Formula  Symmetry  Case  Method  Result
PtNi4CuAl6  Pm  +1% uniaxial strain along [010]  AM05  density of states within about 0.4 eV of the Fermi level 0.330 states/eV per atom
RuCo2Ni2Si10  R-3m  +2% biaxial strain in the (0001) plane  DFT-PBEsol  density of states within about 0.4 eV of the Fermi level 0.298 states/eV per atom; energy relative to the unstrained cell 9.897 meV/atom; mean in-plane stress, positive in tension 5.571 GPa
Mn5Si3  P63/mcm  +2% uniaxial strain along [11-20], other dimensions held  DFT (LDA)  density of states within about 0.4 eV of the Fermi level 1.141 states/eV per atom; energy relative to the unstrained cell 6.288 meV/atom; uniaxial stress, positive in tension 9.415 GPa
Ti2CoAuP2  Pmn21  on the lattice of Mn2CoAuP2  DFT-PBE  density of states within about 0.4 eV of the Fermi level 0.785 states/eV per atom
ordered Ba0.75Sr0.25CoO3  Pm  spins alternating (001) planes  DFT-r2SCAN  density of states within about 0.4 eV of the Fermi level 0.379 states/eV per atom; largest spin moment on one atom 0.833 μB
Si2CGe  P3m1  at 8 GPa  optB86b-vdW  density of states within about 0.4 eV of the Fermi level 0.269 states/eV per atom
Ta3Nb4VN8  Cm  -2.4% biaxial strain in the (001) plane  DFT-PBEsol  density of states within about 0.4 eV of the Fermi level 0.111 states/eV per atom; energy relative to the unstrained cell 30.26 meV/atom; mean in-plane stress, positive in tension -20.27 GPa
TiCo6Pb3Si3  P3m1  on the lattice of TiCo6Ge3Si3  DFT-r2SCAN  density of states within about 0.4 eV of the Fermi level 0.608 states/eV per atom